Computed values

Calculations on GaSc$_{3}$O$_{6}$ in R3, no. 146 with rev-vdW-DF2 yield an electron effective mass of 1.83 mₑ.
Calculations on ZrSn$_{2}$Se$_{6}$ in C2/m, no. 12 (same cell size and shape as TiSn$_{2}$Se$_{6}$) with LAK yield a theoretical minimum direct band gap of 0.816 eV.
With GGA-PBE, we obtain for Ga$_{2}$TiO$_{5}$ in C2/c, no. 15 a cell length a of 10.12 angstrom, a unit cell dimension b of 5.029 angstrom, a c of 7.061 angstrom, a density ρ of 5.269 g/cm3, a mean NN distance of 1.930 angstrom and a conventional unit cell angle β of 110.4 degrees.
With GGA-PBEsol, we obtain for silver indium telluride (AgInTe$_{2}$) in R3m, no. 160 (remark: doubtful) an average band velocity magnitude at E$_{F}$ of 3.571 10⁵ m/s.
With GGA-PBE, we obtain for tungsten(VI) oxide (WO$_{3}$) in Pm$\bar{3}$m, no. 221 a theoretical minimum direct band gap of 1.727 eV. Experiment gives WO3 (P21/c) a smallest direct gap of 3.5 eV (direct optical gap, photoelectrochemical).
With rev-vdW-DF2, we obtain for CrZn$_{3}$Tl$_{2}$Se$_{4}$ in P$\bar{4}$m2, no. 115 (same cell size and shape as CrCo$_{3}$Tl$_{2}$Se$_{4}$) a mean NN distance of 2.650 angstrom and a ⟨d⟩ from the Zn site to its 4 NNs of 2.524 angstrom.
Calculations on MgCo$_{3}$O$_{4}$ in Amm2, no. 38 with MACE-MPA-0 (machine-learned potential) (remark: not the ground state; without LO-TO splitting) yield a highest optical phonon frequency at Γ of 516 cm-1.
Calculations on niobium phosphide (NbP) in I4$_{1}$md, no. 109 with WC yield a min. optical phonon freq. at Γ (imag. as negative) of 186.3 cm-1.
With mBJ, we obtain for BiScO3 in R3c an electron effective mass of 0.71 mₑ.
Calculations on In$_{3}$AlPSb$_{3}$ in R3m, no. 160 with PBE+D4 yield a DOS near E$_{F}$ (about ±0.2 eV) of 0.431 states/eV per atom.
Calculations on In$_{3}$GaO$_{6}$ in R3, no. 146 (biaxially strained by +2% in the (0001) plane, cell otherwise fixed) with GGA-PBEsol (remark: doubtful) yield a m$_{h}$* (harmonic average over directions) of 2.747 mₑ and an energy relative to the unstrained structure of 12.25 meV per atom.
Calculations on Sc2Ga2AlN5 in R3m with MACE-MPA-0 (machine-learned potential) yield a Voigt–Reuss–Hill shear modulus of 121.3 GPa, a polycrystalline Young's modulus (Hill) of 305.8 GPa, an elastic stiffness coefficient c$_{11}$ of 412.9 GPa, an elastic stiffness coefficient c$_{12}$ of 134.1 GPa, an elastic stiffness coefficient c$_{13}$ of 91.51 GPa and an elastic stiffness coefficient c$_{33}$ of 452.8 GPa.
Calculations on CdMnSe$_{2}$ in P3m1, no. 156 (same cell size and shape as CdZnSe$_{2}$) with GGA-PBE yield a theoretical band gap E$_{g}$ of 0.22 eV.
With PBEsol0, we obtain for CuPt-ordered InGaAs$_{2}$ a theoretical minimum direct band gap of 0.685 eV. In the lab, Ga0.5In0.5As (alloy, F-43m) shows a band gap of 0.72 eV (polycrystal, 300 K, direct, n = 5e16 to 2.5e18 cm-3, photoconductivity).
Calculations on Li$_{6}$NiCl$_{8}$ in Fm$\bar{3}$m, no. 225 with GGA-PBE yield a bulk modulus K of 29 GPa.
Calculations on aluminum thiophosphate (AlPS$_{4}$) in P$\bar{4}$2c, no. 112 (biaxially strained by +3% in the (001) plane, cell otherwise fixed) with rev-vdW-DF2 yield a min. optical phonon freq. at Γ (imag. as negative) of 62.11 cm-1.